Calculated properties

Pb2Cs2Br3Cl3 (space group Cm, #8) / DFT-HSE06 / volume 37.5 A^3/atom